| Formula | Space group | Theory | Remark | Result |
|---|---|---|---|---|
| BaCu2Sb2Se6 | P-1, No. 2 | r2SCAN+rVV10 | - | theoretical direct band gap 0.63 eV; theoretical SOC-corrected band gap 0.46 eV |
| N2SnSr | I-42d, No. 122 | hybrid DFT (HSE06) | - | theoretical direct band gap 2.18 eV; theoretical SOC-corrected band gap 2.18 eV; theoretical direct band gap with SOC 2.18 eV |
| BrClI2 | Cmc2_1, No. 36 | hybrid DFT (HSE06) | - | theoretical direct band gap 2.81 eV; theoretical SOC-corrected band gap 2.40 eV; theoretical direct band gap with SOC 2.72 eV |
| Li2Ca2Si5O13 | P-1 | hybrid DFT (HSE06) | - | theoretical direct band gap 6.72 eV; theoretical SOC-corrected band gap 6.71 eV |
| Cr2MnSSe3 | Cm, No. 8 | hybrid DFT (HSE06) | - | theoretical direct band gap 1.60 eV |
| Cl2MgO2Sr2 | I4/mmm, No. 139 | hybrid DFT (HSE06) | - | theoretical direct band gap 5.64 eV; theoretical SOC-corrected band gap 5.32 eV |
| BaPbF4 | P4/mmm | DFT (r2SCAN) | - | theoretical direct band gap 5.35 eV; theoretical SOC-corrected band gap 4.12 eV |
| C7H10N6O8 | C2/c | hybrid DFT (HSE06) | - | theoretical direct band gap 4.99 eV; theoretical SOC-corrected band gap 4.97 eV |
| O6PdPuSr2 | R-3, No. 148 | hybrid DFT (HSE06) | - | theoretical direct band gap 2.04 eV |
| Ag2Cl8KNp | P-1, No. 2 | hybrid DFT (HSE06) | - | theoretical direct band gap 0.31 eV |
| B2C2Sr | I4/mcm, No. 140 | GW (G₀W₀@r2SCAN) | - | theoretical direct band gap 1.46 eV; QP weight at the VBM 0.74; Z factor at the conduction band edge 0.76; theoretical SOC-corrected band gap 0.91 eV; theoretical direct band gap with SOC 1.46 eV |
| Br2CeO | P2_1/m, No. 11 | hybrid DFT (HSE06) | - | theoretical direct band gap 2.24 eV; theoretical SOC-corrected band gap 1.98 eV; theoretical direct band gap with SOC 1.98 eV |
| As6Ca3Sc2U | C2/m, No. 12 | hybrid DFT (HSE06) | - | theoretical direct band gap 1.48 eV; theoretical SOC-corrected band gap 0.98 eV; theoretical direct band gap with SOC 1.40 eV |
| N8Nd5Pm3 | R-3m, No. 166 | DFT (r2SCAN) | 4f levels left out | theoretical direct band gap 0.13 eV |
| Cu2K2O6Te | C2/m, No. 12 | r2SCAN+U | - | theoretical direct band gap 2.27 eV; theoretical SOC-corrected band gap 2.24 eV |
| PdRhO4 | P21/c | hybrid DFT (HSE06) | - | theoretical direct band gap 0.74 eV |
| ordered Na1.5Li0.5TiSe3 | C2/m, No. 12 | hybrid DFT (HSE06) | - | theoretical direct band gap 1.64 eV; theoretical SOC-corrected band gap 1.23 eV; theoretical direct band gap with SOC 1.51 eV |
| Er2NCl3 | C2/m | hybrid DFT (HSE06) | 4f levels left out | theoretical direct band gap 3.77 eV |
| C15H15BrO3 | P21 | hybrid DFT (HSE06) | - | theoretical direct band gap 4.21 eV; theoretical SOC-corrected band gap 4.21 eV |
| BaGa4O7 | C2/c, No. 15 | hybrid DFT (HSE06) | - | theoretical direct band gap 4.25 eV; theoretical SOC-corrected band gap 4.25 eV |
| BiCsO4Si | P2_1/m, No. 11 | hybrid DFT (HSE06) | - | theoretical direct band gap 4.89 eV; theoretical SOC-corrected band gap 4.44 eV; theoretical direct band gap with SOC 4.47 eV |
| NaNbSe2 | P63/mmc | hybrid DFT (HSE06) | - | theoretical direct band gap 1.52 eV; theoretical SOC-corrected band gap 0.97 eV |
| BaGa2I4 | C2/m, No. 12 | hybrid DFT (HSE06) | - | theoretical direct band gap 2.98 eV; theoretical SOC-corrected band gap 2.86 eV; theoretical direct band gap with SOC 2.88 eV |
| Al2BaO8Si2 | P2_1/c, No. 14 | hybrid DFT (HSE06) | - | theoretical direct band gap 6.71 eV; theoretical SOC-corrected band gap 6.70 eV |